## tetragonal Ag2GaBS4 in I-4, #82
GGA-PBEsol results
hole conductivity effective mass (directional harmonic mean): 0.761 m_0
GH: 23.22 GPa
aggregate Young's modulus Y (VRH): 63.90 GPa
single-crystal elastic constant C11: 115.4 GPa
single-crystal elastic constant C12: 75.51 GPa

## monoclinic HfZr3N4 in C2/m, #12
optB88-vdW results
average DOS within approximately ±0.4 eV of the Fermi level: 0.319 states/eV per atom